DFT results

r2SCAN+rVV10 predicts that the etch step *Ga + *OH + HF(g) → *Ga-F + H2O(g) (HF turning OH into H2O) on hydroxylated β-Ga2O3(010), with 5.8 terminal OH and 5.8 bridging OH per nm² (in-plane cell area of 1.37 nm²) has a ZPE correction to the activation energy from the adsorbed state of -0.01 eV, a zero-point energy correction to the TS energy with respect to the isolated reactants of 0.04 eV, a change in zero-point energy upon adsorption, before reaction of 0.05 eV and a ZPE correction to the reaction energy (separated reactants → separated products) of 0.00 eV.
r2SCAN+rVV10 predicts that the reaction O-H* + GaEt3 → O-GaEt2* + C2H6 (first ligand exchange) on m-HfO$_2$(-111) surface with mixed hydroxylation, 2.3 bridging and 2.3 terminal OH per nm² (surface supercell of 1.31 nm²) (remark: other bonds change too) has a zero-point energy correction to the activation energy from the adsorbed state of -0.10 eV, a ZPE correction to the transition state energy, referenced to the separated reactants of -0.10 eV and a ZPE correction to the reaction energy, separated reactants → separated products of 0.05 eV.
r2SCAN+rVV10 predicts that the etch step (*Si)3Si(CH3) + H2O(g) + H2O(g) → (*Si)3Si(OH) + CH4(g) + H2O(g) (H2O replacing CH3, with a second H2O as the proton's relay) on Si(111) surface with each topmost Si atom capped by a single CH$_3$ (in-plane cell area of 1.15 nm²) has a ZPE correction to the activation energy from the adsorbed state of -0.07 eV, a zero-point energy correction to the TS energy with respect to the isolated reactants of 0.05 eV, a zero-point correction ΔE$_{ZPE}$ to the adsorption energy of the co-adsorbed reactant pair of 0.12 eV and a ZPE correction to the reaction energy (separated reactants → separated products) of 0.00 eV.
r2SCAN+rVV10 gives the reaction SiH3Cl(g) → SiH3* + Cl* (dissociative adsorption) at the two atoms of one dimer (bare Ge and bare Ge) on otherwise H-covered Si(001) with a (2×1) reconstruction (surface supercell of 2.36 nm²) a zero-point energy correction to the activation energy from the adsorbed state of -0.01 eV, a ZPE correction to the transition state energy, referenced to the separated reactants of 0.01 eV, a change in zero-point energy on adsorption, before reaction of 0.02 eV and a zero-point energy correction to the reaction energy from the separated reactants to the product of 0.01 eV.
r2SCAN+rVV10 gives the reaction Zn (adatom) + In (top layer) → Zn (top layer) + In (adatom) (an adatom's exchange into the top layer) on clean InN (10-10) (surface supercell of 1.61 nm²) a zero-point energy difference between transition state and initial state of -0.03 eV and a zero-point vibrational energy (ZPVE) correction to the reaction energy of 0.00 eV.
r2SCAN+rVV10 gives the reaction H2O → OH* + H* (dissociative adsorption) on Mo(110), with half a layer of O in threefold hollows (2×1) (1.12 nm² cell) a zero-point energy correction to the activation energy from the adsorbed state of -0.12 eV, a ZPE correction to the transition state energy, referenced to the separated reactants of -0.03 eV, a change in zero-point energy on adsorption, before reaction of 0.09 eV and a zero-point energy correction to the reaction energy from the separated reactants to the product of 0.08 eV.
r2SCAN+rVV10 gives the reaction PH3(g) → PH2* + H* (dissociative adsorption) at the two atoms of one dimer (bare Si and bare Si) on clean Si0.75Ge0.25(001)-2×1, strained to the lattice of Si (−1.0%) (2.36 nm² cell) (remark: one random arrangement of the alloy) a zero-point energy correction to the activation energy from the adsorbed state of -0.09 eV, a ZPE correction to the transition state energy, referenced to the separated reactants of 0.00 eV, a change in zero-point energy on adsorption, before reaction of 0.09 eV and a zero-point energy correction to the reaction energy from the separated reactants to the product of 0.06 eV.
r2SCAN+rVV10 predicts that the ligand transfer F* + Hhfac → hfac* + HF, which hands hfac to a top Hf atom (originally bonded to 6 F) on HfF$_4$ surface with (-111) orientation (cell area 1.78 nm²) has a zero-point correction to the activation barrier from the adsorbed state of -0.10 eV, a ZPE correction to the transition-state energy (vs. separated reactants) of -0.08 eV, a ZPVE correction to the adsorption energy before reaction of 0.02 eV and a ZPE correction to the reaction energy (separated reactants → separated products) of -0.09 eV.
r2SCAN+rVV10 gives the reaction O-Si(OEt)3* → O-Si(OH)(OEt)2* + CH2=CH2 (alkene elimination; following O-H* + Si(OEt)4 → O-Si(OEt)3* + EtOH; the grafted Si is bonded to one O of the surface) on SiO$_2$(101) surface (α-cristobalite) bearing 4.9 OH/nm² as single silanols (surface supercell of 1.63 nm²) a zero-point energy difference between transition state and initial state of -0.20 eV and a zero-point energy correction to the reaction energy to the separated products of -0.15 eV.
r2SCAN+rVV10 gives the reaction OH* + CF3COOH → O2CCF3* + H2O (surface group's replacement) on hydroxylated rutile SnO2(110), with 4.7 terminal OH and 4.7 bridging OH per nm² (1.29 nm² cell) (remark: sensitive to the slab's thickness) a zero-point energy correction to the activation energy from the adsorbed state of 0.00 eV, a ZPE correction to the transition state energy, referenced to the separated reactants of 0.02 eV, a change in zero-point energy on adsorption, before reaction of 0.02 eV and a ZPE correction to the reaction energy, separated reactants → separated products of -0.09 eV.
r2SCAN+rVV10 predicts that the etch step *NbO + *F → NbOF(g) (the Nb is an adatom, and takes F from the terrace) on Nb(110) with 7.3 F/nm² on the terrace (cell area 1.23 nm²) has a ΔZPE‡ of -0.03 eV.
r2SCAN+rVV10 predicts that the reaction SiH4(g) → SiH3* + H* (dissociative adsorption; SiH3 goes to the Ge atom and H to the Sn atom) at the two atoms of one dimer (bare Ge and bare Sn) on otherwise H-covered Ge(001) with a (2×1) reconstruction (surface supercell of 2.56 nm²) has a zero-point energy correction to the activation energy from the adsorbed state of -0.12 eV, a ZPE correction to the transition state energy, referenced to the separated reactants of -0.09 eV, a change in zero-point energy on adsorption, before reaction of 0.03 eV and a zero-point energy correction to the reaction energy from the separated reactants to the product of 0.01 eV.
r2SCAN+rVV10 gives the reaction O-H* + MgCp2 → O-Mg(C5H5)* + CpH (first ligand exchange) on hydroxylated α-Al2O3(0001), with 15.3 bridging OH per nm² (1.37 nm² cell) a zero-point energy correction to the activation energy from the adsorbed state of 0.01 eV, a ZPE correction to the transition state energy, referenced to the separated reactants of -0.02 eV, a change in zero-point energy on adsorption, before reaction of -0.03 eV and a ZPE correction to the reaction energy, separated reactants → separated products of -0.06 eV.
r2SCAN+rVV10 gives the reaction Pt(MeCp)Me3 → C9H15Pt* + H* (dissociative adsorption) on Ru(0001)-(2×2)-O surface (0.25 ML, hcp sites) (surface supercell of 1.01 nm²) a zero-point energy correction to the activation energy from the adsorbed state of -0.17 eV, a ZPE correction to the transition state energy, referenced to the separated reactants of -0.18 eV, a change in zero-point energy on adsorption, before reaction of -0.01 eV and a zero-point energy correction to the reaction energy from the separated reactants to the product of -0.13 eV.
r2SCAN+rVV10 predicts that the reaction SiHCl3(g) → SiCl3* + H* (dissociative adsorption) at two neighbouring top atoms (bare Si and bare Si) on otherwise H-covered (0001) surface of 4H-SiC (surface supercell of 0.98 nm²) (remark: its electronic state is in doubt) has a zero-point energy correction to the activation energy from the adsorbed state of -0.07 eV, a ZPE correction to the transition state energy, referenced to the separated reactants of -0.07 eV, a change in zero-point energy on adsorption, before reaction of 0.00 eV and a zero-point energy correction to the reaction energy from the separated reactants to the product of 0.04 eV.
r2SCAN+rVV10 gives the reaction O-H* + InCl3 → O-InCl2* + HCl (first ligand exchange) on OH-terminated amorphous InGaZnO$_4$ (6.9 OH nm⁻²) (simulation cell of area 1.16 nm²) (remark: one patch of a glass that a learned potential made) a zero-point energy correction to the activation barrier from the adsorbed state of -0.11 eV, a ZPE correction to the TS energy (relative to separated reactants) of -0.07 eV, a ZPE contribution to the adsorption energy of the intact reactant of 0.04 eV and a ZPE correction to the reaction energy from separated reactants to separated products of -0.12 eV.
r2SCAN+rVV10 gives the etch step CF4(g) → CF3 (on 1 Pd) + F (on 3 Pd) (CF4 breaking its C-F bond) on pristine Pd(111) surface (cell area 1.05 nm²) (remark: r2SCAN+rVV10's magnetism here may be an artefact) a zero-point correction to the activation barrier from the adsorbed state of -0.11 eV, a ZPE correction to the transition-state energy (vs. separated reactants) of -0.10 eV, a ZPVE correction to the adsorption energy before reaction of 0.01 eV and a zero-point energy correction to the reaction energy, from separated reactants to product of -0.07 eV.
r2SCAN+rVV10 predicts that the reaction H(g) + H* → H2(g) (abstraction by a radical) at a surface N atom on hydrogen-terminated GaN(000-1) surface (H coverage of 3/4 monolayer, surface supercell of 1.05 nm²) has a zero-point energy correction to the activation energy from the adsorbed state of -0.07 eV, a ZPE correction to the transition state energy, referenced to the separated reactants of -0.05 eV, a change in zero-point energy on adsorption, before reaction of 0.02 eV and a ZPE correction to the reaction energy, separated reactants → separated products of -0.05 eV.
r2SCAN+rVV10 gives the etch step *Al + *NH2 + HF(g) → *Al-F + NH3(g) (HF turning NH2 into NH3) on NH$_2$- and H-covered (10-10) face of AlN (one NH$_2$ on each topmost aluminum, one H on each topmost nitrogen) (in-plane cell area of 0.93 nm²) (remark: the saddle covers only a later part of the step) a zero-point correction to the activation barrier (from the start of the path) of 0.01 eV and a zero-point energy correction to the TS energy with respect to the isolated reactants of 0.14 eV.
r2SCAN+rVV10 predicts that the etch step *Sr + *OH + HCl(g) → *Sr-Cl + H2O(g) (HCl turning OH into H2O, with its Cl going to Sr; once the site has reacted with 1 HCl) on bare (001) face of tetragonal-phase SrTiO$_3$, terminated by a SrO plane (cell area 1.21 nm²) (remark: the saddle covers only a later part of the step) has a zero-point correction to the activation barrier from the adsorbed state of 0.02 eV and a ZPE correction to the transition-state energy (vs. separated reactants) of 0.03 eV.
r2SCAN+rVV10 gives the etch step (*N)2SiF2 + HCOOH(g) → (*N)SiF2(OCHO) + *NH (HCOOH breaking the Si-N back bond; once the site has reacted with 1 HF; the site also has a dative bond to *NH2) on NH$_2$/NH-terminated β-Si$_3$N$_4$(0001) (6.0 NH$_2$/nm², 6.0 NH/nm²) (in-plane cell area of 1.50 nm²) a ZPE correction to the activation energy from the adsorbed state of 0.04 eV, a zero-point energy correction to the TS energy with respect to the isolated reactants of 0.08 eV and a change in zero-point energy upon adsorption, before reaction of 0.04 eV.
r2SCAN+rVV10 predicts that the ligand transfer F* + CCl4 → Cl* + CFCl3, which hands Cl to a top Zr atom (originally bonded to 6 F) on beta-ZrF$_4$ (100) (cell area 1.54 nm²) has a zero-point correction to the activation barrier from the adsorbed state of -0.01 eV, a ZPE correction to the transition-state energy (vs. separated reactants) of 0.02 eV, a ZPVE correction to the adsorption energy before reaction of 0.03 eV and a ZPE correction to the reaction energy (separated reactants → separated products) of 0.02 eV.
r2SCAN+rVV10 gives the reaction Sb (adatom) + As (top layer) → Sb (top layer) + As (adatom) (an adatom's exchange into the top layer) on otherwise bare Si(001)-2×1 surface with a full top layer of As atoms (surface supercell of 2.36 nm²) a zero-point energy difference between transition state and initial state of -0.02 eV and a zero-point vibrational energy (ZPVE) correction to the reaction energy of -0.01 eV.
r2SCAN+rVV10 gives the reaction C (adatom) + Ge (top layer) → C (top layer) + Ge (adatom) (an adatom's exchange into the top layer) on clean Si(001)-2×1, with its top layer of Ge (2.36 nm² cell) a zero-point energy difference between transition state and initial state of -0.02 eV and a zero-point vibrational energy (ZPVE) correction to the reaction energy of 0.00 eV.